Computed values

Within rev-vdW-DF2, manganese selenophosphate (MnPSe3) (C2/m, monoclinic) is found to have an enthalpy of formation of -0.21 eV per atom.

Within PET-OMat-S (machine-learned potential), SiSn (Pm) is found to have an enthalpy of formation of 0.18 eV per atom.

Within r²SCAN, Lu2FeCoC2 (Pmmm, orthorhombic) (remark: doubtful: it includes the strain energy of another functional's geometry) is found to have an enthalpy of formation of -0.37 eV per atom.

AgCuIn4 (I422, tetragonal) was studied in r²SCAN+D3(BJ), where its enthalpy of formation equals -0.01 eV per atom.

Hf3ZrO8 (P-42m, tetragonal) was studied in SevenNet-l3i5 (machine-learned potential), where its enthalpy of formation equals -3.45 eV per atom.

Within GGA-PBE, Al2PAs (R3m) is found to have an enthalpy of formation of -0.55 eV per atom.

In3GaS4 (I-42m, tetragonal) was studied in PW91 (remark: doubtful: it includes the strain energy of another functional's geometry), where its enthalpy of formation equals -0.46 eV per atom.

Within GGA-PBEsol, AlVAs2Br2 (I-4m2, tetragonal) (remark: doubtful) is found to have an enthalpy of formation of -0.30 eV per atom.

ErScAuGa (F-43m, cubic) was studied in PET-OMat-S (machine-learned potential), where its enthalpy of formation equals -0.69 eV per atom.

Within SevenNet-l3i5 (machine-learned potential), Zr3HfS8 (P-4m2, tetragonal) is found to have an enthalpy of formation of -1.33 eV per atom.

Within GGA-PBEsol, Li2MgTa2O7 (I4/mmm) is found to have an enthalpy of formation of -2.61 eV per atom.

Within r²SCAN, NbMo3Se8 (P-6m2, hexagonal) (remark: doubtful: it includes the strain energy of another functional's geometry) is found to have an enthalpy of formation of -0.78 eV per atom.